First-principles data

Task: estimate the HISS result for an N vacancy with added Cl near the Al2SiO5/GaN(0001) interface (distance from interface 1 1.5 Å, within GaN, (0001) Ga-face in contact with Al2SiO5) (remark: one site in one model; shallow levels aren't counted).
Answer: stable charge across the gap of GaN 2 e